Simulation summary

## atomic Si adsorbed on Ru/Si-terminated CsCl-type RuSi(110) precovered with 14.4 Si per nm², 0.97 nm² cell
RPBE//rev-vdW-DF2 results
remark: the same calculation in rev-vdW-DF2 missed its lab check on clean surfaces; the surface itself rearranges; an adsorbed state may be short-lived
formation energy (reference species: SiH4(g), H2(g)): 0.34 eV
ΔE_ads relative to the clean surface (positive = weaker adsorption): 0.08 eV

## adsorbed CH3C(CH)(O)O on Ir(100)
optB88-vdW//rev-vdW-DF2 results
remark: the same calculation in rev-vdW-DF2 missed its lab check
formation energy (gas-phase references: CH4, H2O, H2): 2.75 eV

## SiH2CH3 adsorbed on Si-terminated IrSi(011) (axes b < a < c) precovered with 8.9 CH3 per nm², in-plane cell area 1.57 nm²
rev-vdW-DF2 results
remark: this method missed its lab check on clean surfaces; the layer has a lower arrangement that the search missed
formation energy (gas-phase references: CH4, SiH4, H2): -0.30 eV
ΔE_ads relative to the clean surface (positive = weaker adsorption): 1.04 eV

## acac adsorbed on Rh(100), acac: acetylacetonate
r²SCAN+rVV10//rev-vdW-DF2 results
remark: the same calculation in rev-vdW-DF2 missed its lab check
formation energy (gas-phase references: CH4, H2O, H2): 4.02 eV

## CH2OH on Cl/Mo(110) at an Cl precoverage of 8.9 atoms/nm², in-plane cell area 1.12 nm²
optB88-vdW//rev-vdW-DF2 results
remark: the same calculation in rev-vdW-DF2 missed its lab check on clean surfaces; the layer rearranges into a higher form than its reference, and a lower one may exist
formation energy (gas-phase references: CH4, H2O, H2): 2.16 eV
ΔE_ads relative to the clean surface (positive = weaker adsorption): 1.68 eV

## Al(CH3CH(CH2)CH3)3Cl on Al-terminated NiAl(100)
r²SCAN+rVV10//rev-vdW-DF2 results
remark: the same calculation in rev-vdW-DF2 missed its lab check
formation energy relative to Al(s), CH4(g), HCl(g) and H2(g): 4.99 eV

## N vacancy near the interface of SiO2 on polar Al0.25Ga0.75N surfaces, 3.9 Å into the Al0.25Ga0.75N from interface 1, the metal face, (0001), of Al0.25Ga0.75N against SiO2, at a site bonded to 2 Al + 2 Ga, Fermi level at the VBM of Al0.25Ga0.75N, against N2 molecules
HISS results
remark: one site in one model; includes a wider rearrangement of the stack; not checked against measurements
E^f (q = +2): 0.55 eV
E^f (q = +1): 1.52 eV
E^f (q = 0): 5.30 eV

## ScBr* on ScSi(010) (Sc/Si termination, cell with c < a < b)
RPBE//rev-vdW-DF2 results
remark: the same calculation in rev-vdW-DF2 missed its lab check
formation energy with Sc(s), HBr(g) and H2(g) as reference states: -1.48 eV

## a Ga vacancy near the interface of pseudomorphic Al0.5Ga0.5N on GaN(0001), 1.0 Å into the GaN from interface 1, the Ga face, (0001), of GaN against Al0.5Ga0.5N, at a site bonded to 4 N, Fermi level at the VBM of GaN, against α-Ga
DFT (r2SCAN) results
remark: one site in one model; the defect moves or rebonds away from this site; includes a wider rearrangement of the stack; not checked against measurements
E^f (q = +3): 7.21 eV

## Ru(dmpd) adsorbed on Ru(10-15) precovered with 13.3 O per nm², 1.35 nm² cell, dmpd: 2,4-dimethylpentadienyl
RPBE//rev-vdW-DF2 results
remark: the same calculation in rev-vdW-DF2 missed its lab check on clean surfaces; the search may have missed a lower arrangement of the layer
formation energy with Ru(s), CH4(g) and H2(g) as reference states: 8.10 eV

## an O vacancy in amorphous In-Ga-Zn oxide (In:Ga:Zn = 5:1:3), mean over 6 sites with 2 In + 2 Zn around the O site, Fermi level at the conduction band minimum, against ½O2
hybrid DFT (HSE06) results
remark: a learned potential made the glass; not checked against measurements
defect formation energy E^f[X^q] for q = +2: 2.31 eV

## interstitial O near the a-Hf0.5Zr0.5O2/a-SiO2 interface, distance 1.2 Å into a-Hf0.5Zr0.5O2 from interface 1, bonding: 3 Zr (charge +1), 3 Zr (charge -2), E_F = VBM of a-Hf0.5Zr0.5O2, referenced to O2 molecules
DFT (r2SCAN) results
remark: one site in one model; includes a wider rearrangement of the stack; the defect moves or rebonds away from this site; not converged with the cell's size; not checked against measurements
E^f (q = 0): 0.95 eV

## SiH3SiH2SiH2 adsorbed on Si-terminated MnP-type RhSi(011) (axes b < a < c) precovered with 4.4 PF3 per nm², in-plane cell area 1.58 nm²
optB88-vdW//rev-vdW-DF2 results
remark: the same calculation in rev-vdW-DF2 missed its lab check on clean surfaces
formation energy (reference species: SiH4(g), H2(g)): -0.37 eV
ΔE_ads relative to the clean surface (positive = weaker adsorption): 1.16 eV

## Zr(N(CH3)2) adsorbed on Al-terminated D023-ZrAl3(110)
rev-vdW-DF2 results
remark: this method missed its lab check
formation energy relative to Zr(s), CH4(g), NH3(g) and H2(g): 0.86 eV

## AlH(CH3) adsorbed on Al-terminated Al3Ti(110) precovered with 17.9 Ti per nm², 1.4 nm² cell
RPBE//rev-vdW-DF2 results
remark: the same calculation in rev-vdW-DF2 missed its lab check on clean surfaces; the program warned about an electronic state
formation energy relative to Al(s) and CH4(g): -1.65 eV
ΔE_ads relative to the clean surface (positive = weaker adsorption): -1.81 eV

## O adsorbed as a single atom on RhAl(110) with Al/Rh termination and 5.9 Al(CH3) units per nm² preadsorbed, in-plane cell area 1.01 nm²
RPBE//rev-vdW-DF2 results
remark: the same calculation in rev-vdW-DF2 missed its lab check on clean surfaces; an adsorbed state may be short-lived
formation energy (reference species: H2O(g), H2(g)): 1.15 eV
ΔE_ads relative to the clean surface (positive = weaker adsorption): 1.28 eV